First-principles data

DFT-PBEsol gives ZrTaNb2N4 (space group P4mm) (remark: without LO-TO splitting) an ω_max(Γ) of 595 cm-1.